rubidium gold iodide (Rb5AuI4) (I4/mmm) was studied in r2SCAN+rVV10, where its electron effective mass equals 0.62 electron masses.
C9H16DyNaO9 (P-1) was studied in r2SCAN+rVV10, where its electron effective mass equals 4.60 electron masses.